Simulation summary

| Formula | Space group | Case | Theory | Remark | Result |
|---|---|---|---|---|---|
| BaCu4P2 | R-3m | - | PBEsol | - | formation energy -0.42 eV atom⁻¹ |
| HfZr2MoN4 | P-6m2 | - | PET-MAD-S 1.6 (machine-learned potential) | - | formation energy -1.51 eV atom⁻¹ |
| CGaMo2 | P-6m2 | - | LDA | doubtful: it includes the strain energy of another functional's geometry | structural energy difference relative to the R3m form 63.08 meV/atom |
| NaGeSb | P63mc | +2% biaxial strain in the (0001) plane | vdW-DF-cx | - | volume 28.7 A^3/atom |
| A15 IrMo3 | - | - | BEEF-vdW | - | softest optical mode frequency at q = 0 (negative if unstable) 86.24 cm-1 |
| InSiTe3 | P-31m | (0001) in-plane biaxial strain of +0.8% | MACE-MPA-0+D3(BJ) (machine-learned potential) | - | softest optical mode frequency at q = 0 (negative if unstable) 32.89 cm-1 |
| CdZn4S2Te3 | Cm | - | r2SCAN+rVV10 | - | m_e* 0.14 mₑ |
| CaGa4O10Pb3 | P1 | - | CAM-B3LYP | - | calculated band-gap energy 5.49 eV |